r2SCAN+rVV10//rev-vdW-DF2 run on solid C16H41N3Si3 (SMILES CC(C)N=C(N(C(C)C)[Si](C)(C)C)N([Si](C)(C)C)[Si](C)(C)C), molecular crystal, SG P-1, 2 f.u./primitive cell (remark: the same calculation in rev-vdW-DF2 missed its lab check on differences between like compounds) finished: sublimation enthalpy ΔH_sub at 298 K = 112.1 kJ/mol
r2SCAN-D4//rev-vdW-DF2 run on solid Ni(tmeda)(acac)2, molecular crystal, space group Pc, 2 formula units per primitive cell (remark: the same calculation in rev-vdW-DF2 missed its lab check on differences between like compounds) finished: sublimation enthalpy ΔH_sub at 298 K = 106.3 kJ/mol
r2SCAN-D4//rev-vdW-DF2 run on solid Pd(C12H28NP2Te2)2 (C12H28NP2Te2 has SMILES CC(C)P(=[Te])(N=P([Te-])(C(C)C)C(C)C)C(C)C), molecular crystal, space group P-1, 1 formula unit per primitive cell (remark: the same calculation in rev-vdW-DF2 missed its lab check on differences between like compounds) finished: sublimation enthalpy ΔH_sub at 298 K = 196.1 kJ/mol
r2SCAN-D4//rev-vdW-DF2 run on solid Zr(C6H10NO)2(NEt2)2 (C6H10NO has SMILES CN=C(C)C=C(C)[O-]), molecular crystal, space group C2/c, 2 formula units per primitive cell (remark: the same calculation in rev-vdW-DF2 missed its lab check on differences between like compounds) finished: sublimation enthalpy ΔH_sub at 298 K = 116.4 kJ/mol
r2SCAN+rVV10//rev-vdW-DF2 run on solid Cu(C5H2F7N2)2 (C5H2F7N2 has SMILES N=C(C(F)=C([NH-])C(F)(F)F)C(F)(F)F), molecular crystal, SG P-1, 4 f.u./primitive cell (remark: the same calculation in rev-vdW-DF2 missed its lab check on differences between like compounds) finished: sublimation enthalpy ΔH_sub at 298 K = 143.3 kJ/mol
r2SCAN-D4//rev-vdW-DF2 run on solid Ga(CH2SiMe3)3 (CH2SiMe3 has SMILES C[Si](C)(C)[CH2-]), molecular crystal, space group P-1, 2 formula units per primitive cell, hypothetical packing copied from the In analogue (remark: the same calculation in rev-vdW-DF2 missed its lab check on differences between like compounds) finished: sublimation enthalpy ΔH_sub at 298 K = 91.5 kJ/mol
r2SCAN+rVV10//rev-vdW-DF2 run on solid Cr(C5H4Me)2, molecular crystal, space group P21/c, 4 formula units per primitive cell (remark: the same calculation in rev-vdW-DF2 missed its lab check on differences between like compounds) finished: sublimation enthalpy ΔH_sub at 298 K = 93.4 kJ/mol